Computed values

Crystal; Method; Remark; Result; expt.
interface between Ni(111) and cubic perovskite-type KTaO3(110); r2SCAN+rVV10; this method failed a lab check: a work of adhesion's change between two substrates; "interfacial work of separation 1.11 J m-2; effective work of adhesion min(W_sep, 2γ_metal) 1.11 J m-2; equilibrium wetting angle θ_eq 123 °"; -
RbTmS2(0001) grown on c-BN(110); r2SCAN+rVV10; -; "interfacial work of separation 0.27 J m-2; minimum atom–atom distance between film and substrate 3.17 Å; interface dipole Δ -2.18 eV"; -
Mn3Al electrode on amorphous ZrO2; r²SCAN; "a learned potential made the glass; this method failed a lab check: effective work function on HfO₂"; eWF 3.924 eV; -
P-4m2 CdZnTe2(100) [zincblende (110)] on F-43m ScAuSn(110); r2SCAN+rVV10; -; "interfacial work of separation 1.59 J m-2; minimum atom–atom distance between film and substrate 2.60 Å; interface dipole Δ -0.11 eV"; -
MgO(100) grown on tetragonal MoO2(001); r2SCAN+rVV10; this method missed its lab check; high-frequency relative permittivity ε_∞ of the film normal to the interface 3.02; -
Cmcm TiSi2(021) on Fd-3m Si(110); r2SCAN+rVV10 with HSE06 band edges; this method failed a lab check: a barrier's change between two metals on one substrate; "Schottky barrier to the conduction band 0.41 eV; Schottky barrier to the valence band 0.71 eV"; TiSi2 on Si: Schottky barrier for electrons = 0.6 eV (n-type), Schottky barrier for holes = 0.53 eV (p-type)
RbLuSe2(10-14)/CoSb3(110) junction; r2SCAN+rVV10 with HSE06 band edges; -; "valence band offset (RbLuSe2 relative to CoSb3) -1.35 eV; conduction band offset (RbLuSe2 relative to CoSb3) 0.51 eV"; -
KNbO3–Ba0.5Pb0.5SnO3 heterointerface, (001) orientation, at the in-plane lattice constant of LaScO3; a dielectric-dependent hybrid + spin-orbit coupling; -; "valence band offset (KNbO3 relative to Ba0.5Pb0.5SnO3) 0.172 eV; calculated band gap E_g of KNbO3 2.785 eV; calculated band gap E_g of Ba0.5Pb0.5SnO3 3.105 eV"; -
interface between Ru(0001) and Ca-terminated orthorhombic perovskite-type CaZrO3(010); r2SCAN+rVV10 with HSE06 band edges; -; Schottky barrier to the conduction band 2.11 eV; -
VH2/GaN(0001) Schottky junction; r2SCAN with HSE06 band edges; this method failed its lab check; "Schottky barrier to the conduction band 0.48 eV; Schottky barrier to the valence band 2.68 eV"; -
La5Si3 on Si(001), with segregated Li; r²SCAN; -; areal energy density of the interface -0.02 J m-2; -
crystalline MoRu electrode on amorphous ZrO2; r²SCAN; a learned potential made the glass; "separated-electrode WF 4.555 eV; work of separation with slabs frozen at the interface geometry 2.719 J m-2"; -